Simulation summary

Within DFT (PBEsol), intermetallic Ru4RhPt (P-6m2, No. 187) (remark: without LO-TO splitting) is found to have a highest phonon wavenumber at q = 0 (without LO–TO splitting) of 277 cm⁻¹.

Within HSE06 hybrid DFT, intermetallic Hf2TiAl (Fm-3m, No. 225) (remark: doubtful; without LO-TO splitting) is found to have a highest phonon wavenumber at q = 0 (without LO–TO splitting) of 273 cm⁻¹.

Al4P3As (P-4m2, No. 115) ((001) in-plane biaxial strain of +1%) was studied in MACE-MPA-0 (machine-learned potential) (remark: without LO-TO splitting), where its highest phonon wavenumber at q = 0 (without LO–TO splitting) equals 442 cm⁻¹.

Within HSE06 hybrid DFT, the strontium palladium phosphide SrPdP (I4_1md, No. 109) (uniaxial strain ε = -0.5% along [100]) (remark: without LO-TO splitting) is found to have a highest phonon wavenumber at q = 0 (without LO–TO splitting) of 301 cm⁻¹.

Within DFT (PBEsol), intermetallic TaIrAu (Imm2, No. 44) (remark: without LO-TO splitting) is found to have a highest phonon wavenumber at q = 0 (without LO–TO splitting) of 176 cm⁻¹.

the mercury zinc selenide HgZnSe2 (Pmc2_1, No. 26) (at the lattice parameters of HgCdSe2) was studied in r2SCAN meta-GGA (remark: without LO-TO splitting), where its highest phonon wavenumber at q = 0 (without LO–TO splitting) equals 175 cm⁻¹.

Within DFT (PBEsol), intermetallic SrAu2AlSn (Imm2, No. 44) (remark: without LO-TO splitting) is found to have a highest phonon wavenumber at q = 0 (without LO–TO splitting) of 334 cm⁻¹.

Rb2CP2 (C2/m, No. 12) was studied in DFT (PBEsol) (remark: without LO-TO splitting), where its highest phonon wavenumber at q = 0 (without LO–TO splitting) equals 1284 cm⁻¹.